Simulation summary

- Ta2SiS2, sheet: PBE+rVV10L E_vac − E_F 5.08 eV
- niobium diselenide, isolated sheet, -2.4% in-plane uniaxial strain perpendicular to the shortest lattice vector: rSCAN E_vac − E_F 5.67 eV
- Re2TaS5Se, isolated sheet, -1.2% in-plane uniaxial strain perpendicular to the shortest lattice vector: r²SCAN (remark: doubtful) E_vac − E_F 4.65 eV
- VHfS2Se2, sheet: PW91 (remark: doubtful) E_vac − E_F 5.41 eV